DFT results

When In3AlP2Bi2 (P1) is calculated with rSCAN, the average DOS within approximately ±0.4 eV of the Fermi level is 0.067 states/eV per atom.
We ran SCAN on hexagonal CrV2WN4 (P-6m2) (P-6m2 atomic arrangement with 18% mixed pairs) and found that its average DOS within approximately ±0.4 eV of the Fermi level is 0.516 states/eV per atom.
When tetragonal MnAu9Cu2 (P4/mmm) is calculated with LDA, the average DOS within approximately ±0.4 eV of the Fermi level is 0.388 states/eV per atom, the spin polarisation near the Fermi level is -31.47 % and the maximum site-projected spin moment is 3.845 Bohr magnetons.
We ran PBEsol on triclinic Sc2Mo2BC2 (P1) and found that its average DOS within approximately ±0.4 eV of the Fermi level is 0.477 states/eV per atom.
We ran r2SCAN+rVV10 on HfTi3CN2 (P1) (-2.4% uniaxial strain along [100], other dimensions held) and found that its average DOS within approximately ±0.4 eV of the Fermi level is 0.322 states/eV per atom.
When orthorhombic Y6Au4AlGa (Cmmm) is calculated with r2SCAN+D3(BJ)-ATM, the average DOS within approximately ±0.4 eV of the Fermi level is 0.523 states/eV per atom and the energy difference ΔE with respect to the I4/mmm ordered configuration is -2.452 meV/atom.
When La4Pb3 (R-3) is calculated with HISS (remark: doubtful), the average DOS within approximately ±0.4 eV of the Fermi level is 0.303 states/eV per atom.
When orthorhombic MnFePtCo (Imm2) is calculated with BEEF-vdW, the average DOS within approximately ±0.4 eV of the Fermi level is 1.265 states/eV per atom and the maximum site-projected spin moment is 2.724 Bohr magnetons.
When monoclinic Sc6Zr3SO2 (C2/m) is calculated with optB88-vdW, the average DOS within approximately ±0.4 eV of the Fermi level is 0.982 states/eV per atom.
We ran PBEsol on hexagonal MnAl2Ga (P6_3/mmc) (spin-parallel state) and found that its average DOS within approximately ±0.4 eV of the Fermi level is 0.764 states/eV per atom, its spin polarisation near the Fermi level is -53.78 % and its maximum site-projected spin moment is 1.143 Bohr magnetons.
We ran BEEF-vdW on tetragonal NbVF6 (I4/mmm) (+2% biaxial strain parallel to (110)) and found that its average DOS within approximately ±0.4 eV of the Fermi level is 0.515 states/eV per atom and its maximum site-projected spin moment is 2.449 Bohr magnetons.
We ran PBEsol on orthorhombic Fe4CoCu3B4 (Amm2) and found that its average DOS within approximately ±0.4 eV of the Fermi level is 0.573 states/eV per atom, its spin polarisation near the Fermi level is -27.72 % and its maximum site-projected spin moment is 1.934 Bohr magnetons.
We ran vdW-DF-cx on rhombohedral Sn3Cd4S3Se4 (R3m) and found that its average DOS within approximately ±0.4 eV of the Fermi level is 0.090 states/eV per atom.
We ran r2SCAN on Au3AlSbAs (P21/m) and found that its average DOS within approximately ±0.4 eV of the Fermi level is 0.367 states/eV per atom.
We ran r2SCAN+rVV10 on trigonal Mn2Ga2S5 (P-3m1) (spin-paired calculation) and found that its average DOS within approximately ±0.4 eV of the Fermi level is 0.442 states/eV per atom and its total energy relative to the ferromagnetically initialized calculation is 2139 meV per Mn atom.
When monoclinic Ti2Nb4Ni9 (Cm) is calculated with PBEsol, the average DOS within approximately ±0.4 eV of the Fermi level is 0.959 states/eV per atom.